Computed values

## C3NH5Br in P-1, freestanding sheet, 1-layer slab
HISS results
calculated band gap: 5.5 eV

## Sr2Ca2Bi2S in I4/mmm, (100) surface, 12.9 Å film
HSE06 results
calculated band gap: 0.3 eV

## ordered Mg2Zr0.5Ti0.5O4 in P-1
mBJ results
calculated band gap: 4.1 eV

## VMo2CrN4 in P-6m2, (11-20) surface, 5.5 Å film
PBEsol results
calculated band gap: 0.0 eV

## BaRh2GeP, film, in (100) orientation,, approximately 8 Å thick
HSE06 results
calculated band gap: 0.0 eV

## K2IrO4(001) slab in C2/m, 11.6-Å-thick slab
HSE06 results
remark: doubtful
calculated band gap: 1.3 eV

## AsP3 in Pm, sheet, 1 layer
HSE12 results
calculated band gap: 2.8 eV

## Fe9Ge(010) slab in C2/m, 4.0-Å-thick slab
HSE06 results
calculated band gap: 0.0 eV

## tricalcium aluminate(101) slab in I4/mmm, 3.6-Å-thick slab
HSE06 results
calculated band gap: 4.6 eV

## Pd2AuCuSn4, film, in (10-10) orientation,, approximately 11 Å thick, with Sb on the outermost Sn sites
HSE06 results
calculated band gap: 0.0 eV

## Sc6Ru5Ge in Immm
optPBE-vdW results
calculated band gap: 0.0 eV

## Cs2TeCl4Br2(100) slab in I4/mmm, 15.1-Å-thick slab
LDA results
calculated band gap: 2.4 eV